Q: What does PBEsol+DMFT give for a neutral Fe-on-Cr antisite defect (FeCr) in Cr2 Fe1 Ga1 N1 (space group #123) (calculated in a cell of 30 atoms)?
A: The largest lasting moment of a d shell in the paramagnet is 2.321 μB and the largest instantaneous moment of a d shell is 2.955 μB.

Q: What does PBEsol+DMFT give for a substitutional Cd impurity at the Ti site (CdTi) in tistarite (dititanium trioxide) (1 in every 16 substituted)?
A: The largest lasting moment of a d shell in the paramagnet is 0.483 μB and the largest instantaneous moment of a d shell is 1.415 μB.

Task: estimate the PBEsol+DMFT result for a substitutional Mn impurity at the Si site (MnSi) in cadmium silicon diphosphide (space group #122) (1 in every 10 substituted).
Answer: largest lasting moment of a d shell in the paramagnet 3.572 μB and largest instantaneous moment of a d shell 3.790 μB

Q: What does PBEsol+DMFT give for Pd3 W1 (space group #139)?
A: The largest lasting moment of a d shell in the paramagnet is 0.012 μB and the largest instantaneous moment of a d shell is 0.792 μB.

Q: What does PBEsol+DMFT give for Ag substituting for Ni (12-fold site) in Ni5InP (space group P4/mmm) (1 in 20)?
A: The largest lasting moment of a d shell in the paramagnet is 0.056 μB and the largest instantaneous moment of a d shell is 0.987 μB.

Q: What does PBEsol+DMFT give for Ba2 Cr1 Nb1 O6 (space group #225) (remark: not the ground state)?
A: The largest lasting moment of a d shell in the paramagnet is 2.905 μB and the largest instantaneous moment of a d shell is 3.059 μB.

Q: What does PBEsol+DMFT give for the (0001) face of Ni3 Ta1 (space group #194) (t_film = 8.5 Å)?
A: The largest lasting moment of a d shell in the paramagnet is 0.044 μB, the largest instantaneous moment of a d shell is 1.032 μB and the mass enhancement of the quasiparticles is 1.174.

Q: What does PBEsol+DMFT give for a neutral Co-on-Mo antisite in MoCo5PtAl (space group Amm2) (32-atom cell)?
A: The largest lasting moment of a d shell in the paramagnet is 0.836 μB and the largest instantaneous moment of a d shell is 1.781 μB.

Task: estimate the PBEsol+DMFT result for MgRh2Zn3 (space group P21/m).
Answer: largest lasting moment of a d shell in the paramagnet 0.042 μB, largest instantaneous moment of a d shell 0.996 μB and mass enhancement of the quasiparticles 1.068

Task: estimate the PBEsol+DMFT result for Fe1 Ir4 Ru4 (space group #139).
Answer: largest lasting moment of a d shell in the paramagnet 0.999 μB, largest instantaneous moment of a d shell 2.094 μB and mass enhancement of the quasiparticles 1.429

Q: What does PBEsol+DMFT give for a substitutional Ge impurity at the Ni site (GeNi) in Ni1 O1 Zr3 (space group #63) (1 in every 6 substituted)?
A: The largest lasting moment of a d shell in the paramagnet is 0.065 μB and the largest instantaneous moment of a d shell is 1.067 μB.

Q: What does PBEsol+DMFT give for the (100) surface of CaCu2O3 (space group Pmmn) (8.1 Å film)?
A: The largest lasting moment of a d shell in the paramagnet is 0.005 μB and the largest instantaneous moment of a d shell is 0.875 μB.

Task: estimate the PBEsol+DMFT result for a substitutional Zn impurity at the Cr site (ZnCr) in Cu3Au-type CrPt3 (1 in every 8 substituted).
Answer: largest lasting moment of a d shell in the paramagnet 3.357 μB and largest instantaneous moment of a d shell 3.642 μB

Task: estimate the PBEsol+DMFT result for a (001) thin film of Mo1 Ta4 (thickness ≈ 8 Å, indexed as {100} in the underlying cubic cell).
Answer: largest lasting moment of a d shell in the paramagnet 0.000 μB, largest instantaneous moment of a d shell 1.736 μB and mass enhancement of the quasiparticles 1.012

Task: estimate the PBEsol+DMFT result for the (1 1 0) face of O1 Sc1 Ti1 (space group #129) (t_film = 6.6 Å).
Answer: largest lasting moment of a d shell in the paramagnet 0.386 μB, largest instantaneous moment of a d shell 1.672 μB and mass enhancement of the quasiparticles 1.272

Task: estimate the PBEsol+DMFT result for Cr substituting for Ga in zinc-blende GaN (space group F-43m) (6.25% Cr).
Answer: largest lasting moment of a d shell in the paramagnet 2.834 μB and largest instantaneous moment of a d shell 3.019 μB